| Compound | System | Method | Average effective coordination number of Ce | Mean bond distance of Ce to its bonded neighbours [Å] | Average effective coordination number of Zr | Mean bond distance of Zr to its bonded neighbours [Å] | Average effective coordination number of O | Mean bond distance of O to its bonded neighbours [Å] |
|---|---|---|---|---|---|---|---|---|
| polar orthorhombic (Pca21) ZrO2 with Ce on 6.25% of the cation sites | on a (111) polar-phase template at +3% epitaxial strain, in its own energetically favored orientation, one Zr30Ce2O64 quasirandom configuration | r2SCAN+rVV10 | 6.6 | 2.278 | 6.4 | 2.153 | 3.2 | 2.160 |